{"compound": "CuAl₂SbSe₂", "space_group": "I-4m2", "method": "PBEsol+D3(BJ)", "remark": "doubtful: the gap is so narrow that the bands may be crossed or inverted", "calculated energy gap [eV]": 0.09}
{"compound": "Mo₃Ru₂", "space_group": "R-3m", "method": "MACE-MPA-0 (machine-learned potential)", "V/N [A^3/atom]": 15.3}
{"compound": "Eu₂BiSb₂", "space_group": "Immm", "method": "r2SCAN meta-GGA", "net spin moment [μB/atom]": 2.73}
{"compound": "C₈H₉NOS", "space_group": "P-1", "system": "at 3 GPa", "method": "SCAN+rVV10", "calculated Eg^dir [eV]": 3.657}
{"compound": "CmO₂", "space_group": "Fm-3m", "system": "-1.5% biaxial strain in the (111) plane", "method": "HSE06 hybrid DFT", "net spin moment [μB/atom]": 2.00}
{"compound": "delta′-Ti₂N", "space_group": "I4₁/amd", "method": "LDA (VWN)", "calculated energy gap [eV]": 0.00}
{"compound": "Ti2Ru5", "space_group": "R-3m", "method": "r2SCAN meta-GGA", "density of states N(E) averaged over approximately EF ± 0.2 eV [states/eV per atom]": 1.023}
{"compound": "chalcopyrite CdSnP₂", "space_group": "I-42d", "system": "+1.8% shear strain between [110] and [001]", "method": "r2SCAN meta-GGA", "calculated Eg^dir [eV]": 0.755, "experiment": "unstrained CdSnP2 (I-42d): band gap = 1.16 eV (300 K, reflectance spectra)"}